First-principles data

We ran r²SCAN on ZnTi5N6 (space group C2/m) and found that its density is 5.64 g/cm³, its E_compound − E_competing phases is 56 meV per atom, its E_coh is 6.08 eV atom⁻¹ and its D(E_F) is 0.36 per eV per atom.

When FeCo2Sn3 (space group Pmma) is calculated with r²SCAN, the max. atomic moment is 2.66 Bohr magnetons, the magnetic polarization J is 0.00 T and the spin polarization ratio at the Fermi energy (absolute value) is 0.00 %.

When zinc-blende magnesium selenide (space group F-43m) is calculated with r²SCAN, the E_f is -1.5 eV atom⁻¹. As measured, MgSe (phase not stated) has a formation enthalpy of -65.2 kcal/mol, or -1.41 eV/atom (298 K).

When TiMoAs2 (space group Pmc21) is calculated with r²SCAN, the shear elastic modulus is 86 GPa and the elastic modulus (E) is 215 GPa.

We ran perturbation theory (r2SCAN) on Ag2GaBTe4 (space group I-4) and found that its ion-clamped dielectric constant passed to AMSET is 10.2.

We ran r²SCAN on La4AuTe3 (space group Pm-3m) and found that its E_f is -1.6 eV atom⁻¹.

We ran BSE on r2SCAN on BeCdSi2P4 (space group I-4) and found that its P K-edge linear dichroism is 0.06 Mb and its E_CBM − E_peak for the first P K-edge XANES peak (BSE) is -0.5 eV.

When gold diantimonide (AuSb2) (space group Pa-3) is calculated with r²SCAN, the bulk modulus B_0 is 81 GPa.

We ran r2SCAN+rVV10 on forsterite (magnesium orthosilicate) and found that its bulk modulus B_0 is 135 GPa. When Mg2SiO4 (Pnma) is measured, the bulk modulus is 129 GPa (olivine, adiabatic).

When LaMoO3 (space group Pnma) (temperature: 300, grain: 20) is calculated with Boltzmann equation in r2SCAN+U (remark: without scattering by spins), the average lattice thermal conductivity at 300 K from the Boltzmann transport equation with r2SCAN+U is 5.28 W m-1 K-1, the κ_lat along the lowest-conductivity axis (T = 300 K, BTE, r²SCAN+U) is 5.08 W m-1 K-1, the lattice thermal conductivity anisotropy κ_max/κ_min at 300 K (r2SCAN+U, BTE) is 1.07 and the mean phonon thermal conductivity κ_ph at 300 K and 20 nm grain size calculated using r2SCAN with a Hubbard U correction is 2.41 W m-1 K-1.

We ran r²SCAN on SrNiAl4 (space group Pmma) and found that its electrical resistivity of a square nanowire 8 nm wide at 300 K (r2SCAN, with any SOC correction) is 39.1 μΩ-cm, its electron Drude lifetime τ_D at T = 300 K from r2SCAN, with spin–orbit correction if any is 17.9 fs, its r2SCAN Ziman electron-phonon resistivity at 77 K, SOC-corrected where applicable is 3.18 μΩ-cm, its Drude plasma frequency from r2SCAN, SOC-corrected where applicable is 3.28 eV, its d ln ρ_e-ph/dT at T = 300 K (r2SCAN, SOC-corrected where applicable) is 0.383 % per K and its ρ_max/ρ_min over directions (r2SCAN, SOC-corrected where applicable) is 1.42.

When SrPd5 (space group P6/mmm) is calculated with vdW-DF-cx, the E_f is -0.4 eV atom⁻¹.